Calculated properties

compound  case  theory  remark  ⁶⁷Zn NQCC (C_Q) [MHz]
amorphous InGaZnO4 of low density (4.75 g/cm³)  Zn atom (bonded to 4 O at 1.91 to 2.07 Å), defect-free, quenched sample 4  r2SCAN with semicore states  such values missed their lab check; a learned potential made the glass  21.2